Formula; Space group; Case; Theory; Remark; Result; measured
Rh2BaSb(11-20) surface; R-3m, #166; 9.0 Å film; r²SCAN+rVV10+SOC; -; work function 3.40 eV; -
MoSrO4; P21/c, #14; -; DFT (r2SCAN); -; formation energy -2.72 eV/atom; MoSrO4 (I41/a): formation enthalpy = -371.3 kcal/mol (298 K)
AgCo4MnTe2Se6; R3m; -; DFT-PBEsol; -; formation energy -0.27 eV/atom; -
SnGe2; Pmm2, #25; neutral Ge monovacancy (V(Ge)) (site 8 of 8), 24-atom cell; DFT (LDA); -; density of states within about 0.4 eV of the Fermi level 0.240 states/eV per atom; -
NbHf2Sc3N6(010) surface; C2/m, #12; 14.1 Å film; hybrid DFT (HSE06); -; calculated band gap 0.00 eV; -
Ir5Nb3; Amm2, #38; -; optB88-vdW; doubtful: it includes the strain energy of another functional's geometry; formation energy -0.52 eV/atom; -
Zn6Cr; I4/mmm, #139; In dopant on a Zn site (In(Zn)) (site 1 of 2), 1 in 24; SCAN+rVV10; doubtful: it includes the strain energy of another functional's geometry; substitution energy 0.25 eV; -
CuAg6Au5; Immm, #71; neutral Au monovacancy (V(Au)) (site 3 of 3), 36-atom cell; optPBE-vdW; -; density of states within about 0.4 eV of the Fermi level 0.274 states/eV per atom; -
tetragonal MoB(100) surface; -; 4.7 Å film; r²SCAN+SOC; doubtful: it includes the strain energy of another functional's geometry; surface energy 3.76 J/m2; -
CdCu2GeS3Se; Cm, #8; -; DFT-PBEsol; -; lowest optical phonon at the zone centre (negative if imaginary) 54.24 cm⁻¹; -
Cd2SnBr6; C2/m; -; HISS+SOC; -; calculated smallest direct gap 3.793 eV; -
D019 AlLa3(0001) surface; -; 10.7 Å film; hybrid DFT (HSE06); -; work function 3.23 eV; -
Zr3O; R-3c; Co substituting for Zr, 1 in 24; DFT-PBEsol; -; "density of states within about 0.4 eV of the Fermi level 0.686 states/eV per atom; spin polarisation near the Fermi level -0.54 %; net spin moment of the cell 0.773 μB; largest spin moment on one atom 0.719 μB"; -
ordered BaZn0.5Cd0.5OS; Cm, #8; -; hybrid DFT (HSE06); -; calculated band gap 3.34 eV; -
Ag2Cu5Al5; P3m1; neutral Ag vacancy (next to 9 Ag and 3 Al), 48-atom cell, from the pure elements; hybrid DFT (HSE06); doubtful: it includes the strain energy of another functional's geometry; formation energy 0.14 eV; -
MoNbS2Se2; Pm, #6; As dopant on a Se site (As(Se)) (site 4 of 4), 1 in 8; rVV10; -; substitution energy 1.50 eV; -